## Al3 Pt4 Y2 (space group Cmce, No. 64)
DFT (r2SCAN) results
Fermi-level density of states g(EF) in the presence of SOC: 0.47 per eV per atom
binding energy per atom relative to free atoms (SOC included): 5.63 eV/atom

## Br4 Cl3 Nb3 Se1 (space group P3m1, No. 156)
r²SCAN+rVV10 results
electron eff. mass (ab plane): 6.3 m_e
effective electron mass in the c direction: 1.7 m_e

## Cu2 Ga1 In1 S4 (space group I-42m, No. 121)
DFT (r2SCAN) results
dE_g/dP: 49.2 meV/GPa
calculated derivative of the band gap with respect to ln V: -3.95 eV
calculated aV (lowest direct gap): -3.95 eV
bulk modulus B: 80.2 GPa

## Hg2 Si1 Te4 (space group I-4, No. 82)
r²SCAN+rVV10 results
m*_DOS (electrons): 0.13 m_e
electron effective density of states (Nc) at room temperature: 1.2e+18 cm⁻³
energy separation between the two lowest conduction bands: 0.64 eV
mh: 0.48 m_e
density-of-states mass md* for holes: 1.2 m_e
300 K effective density of valence-band states NV: 3.4e+19 cm⁻³

## Ce2FePt3Si4 (space group P-4m2)
hybrid DFT (HSE06) results
calculated energy gap: 0.00 eV

## C32H24N2O2 (space group P-1, No. 2)
r²SCAN+rVV10 results
carbon 2p occupation number per atom: 2.8
C 2p-band center vs. VBM (occupied states): -5.50 eV
hydrogen 1s occupation number per atom: 0.7
H 1s-band center vs. VBM (occupied states): -6.39 eV
oxygen 2p occupation number per atom: 4.6
O 2p-band center vs. VBM (occupied states): -4.12 eV

## Cs2 F12 Mn3 Sc1 (space group R-3m, No. 166)
r²SCAN+U results
E_form: -3.29 eV/atom

## Ca4Mg3Au (space group P4/mmm)
DFT (r2SCAN) results
ρλ along the worst axis: 15.2 ×10⁻¹⁶ Ω m²

## Cr2 Se6 Te1 Tl2 (space group C2/m, No. 12)
hybrid DFT (HSE06) results
calculated energy gap: 0.65 eV

## Mn1 Ru1 Sn1 Ta1 (space group F-43m, No. 216)
DFT (r2SCAN) results
E_form: -0.17 eV/atom

## YGaS3 (space group Ama2)
r²SCAN+rVV10 shifted to the HSE06 gap results
n∞: 2.27
electronic part of the relative permittivity (εel): 5.17
refractive index at a wavelength of 589 nm: 2.39
long-wavelength Δn: 0.104
birefringence at 589 nm: 0.125
Abbe coefficient: 14

## AgCu2AsS4 (space group I-42m)
r²SCAN + spin-orbit coupling results
valence-band spin splitting: 4 meV
valence-band spin-splitting coefficient α: 0.15 eV Å
conduction-band spin splitting: 0.00 meV

## Ti5As3N (space group P63/mcm)
DFT (r2SCAN) results
C_abs/V of a small sphere in water (400–700 nm): 15 μm²/μm³
C_abs/V of a small sphere in water (700–1350 nm): 4.5 μm²/μm³

## In1 Pd7 S2 (space group I4/mmm, No. 139)
DFT (r2SCAN) results
remark: metallic, and in good metals electrons carry most of the heat
bulk-to-shear modulus ratio: 4.28
speed of sound (longitudinal): 4.49 km/s
transverse wave speed cT: 1.89 km/s
average acoustic velocity: 2.14 km/s
Debye temperature θD: 253 K
minimum phonon thermal conductivity: 0.73 W/(m·K)

## RaLa2Br8 (space group C2/m)
r²SCAN+rVV10 results
hole effective mass at 19° from [10−1]: 1.1 m_e
hole effective mass at 8° from [101]: 5.8 m_e
mh* (∥ b): 6.8 m_e

## Os2 Si2 Tm1 (space group I4/mmm, No. 139)
DFT (r2SCAN) results
Tm-5d N(EF) per eV per Tm atom: 0.58
Os-5d N(EF) per eV per Os atom: 0.71
Si-3p N(EF) per eV per Si atom: 0.15

## Ce1 Cl8 Mn1 Na2 (space group P2/m, No. 10)
r²SCAN+U+rVV10 results
principal component of the electric field gradient at the sodium site: 0.59 ×10²¹ V/m²
electric field gradient asymmetry η at the sodium nucleus: 0.43
magnitude of e²qQ/h at the Na site: 1.48 MHz
highest nuclear quadrupole resonance frequency of sodium: 0.761 MHz
principal component of the electric field gradient at the manganese site: -7.23 ×10²¹ V/m²
electric field gradient asymmetry η at the manganese nucleus: 0.25

## KPu(PO4)2 (space group C2/m)
DFT (r2SCAN) results
E_form: -2.59 eV/atom

## V6Ge2P (space group P-62m)
DFT (r2SCAN) results
vanadium 3d occupation number per atom: 4.0
centre of gravity of the occupied V 3d states with respect to the Fermi energy: -1.80 eV
germanium 4s occupation number per atom: 1.4
centre of gravity of the occupied Ge 4s states with respect to the Fermi energy: -9.57 eV
germanium 4p occupation number per atom: 3.2
centre of gravity of the occupied Ge 4p states with respect to the Fermi energy: -3.61 eV

## C7H5BrO2 (space group C2/c, No. 15)
r²SCAN+rVV10 results
electron effective mass m*: 14.00 m_e

## Ga12 Mg6 Rh1 (space group R-3, No. 148)
DFT (r2SCAN) results
ωp: 4.31 eV
root mean square (RMS) electron velocity on the Fermi surface: 6.36 ×10⁵ m/s
resistivity–mean free path product (ρλ): 18.3 ×10⁻¹⁶ Ω m²
ωp,min: 4.24 eV
maximum plasma frequency: 4.46 eV
ρλ product along the best axis: 17.1 ×10⁻¹⁶ Ω m²

## Ag2 La1 Sc1 Sn2 (space group P3m1, No. 156)
DFT (r2SCAN) results
C_abs/V of a small sphere in water (400–700 nm): 16 μm²/μm³
C_abs/V of a small sphere in water (700–1350 nm): 3.8 μm²/μm³

## K5 Pb2 S5 (space group C2/m, No. 12)
r²SCAN+rVV10 results
free-carrier plasma energy without interband screening: 0.90 eV
minimum unscreened plasma energy over polarizations: 0.23 eV
lowest plasmon energy: 0.65 eV
interband absorption onset energy: 2.45 eV
transparency window width above the plasmon energy: 1.79 eV
total solar absorptance of an opaque surface: 77 %

## Co15 Ga2 Pr2 (space group R-3m, No. 166)
DFT (r2SCAN) results
⟨q_Bader⟩(Pr): 1.47 e
⟨q_Bader⟩(Co): -0.21 e
⟨q_Bader⟩(Ga): 0.14 e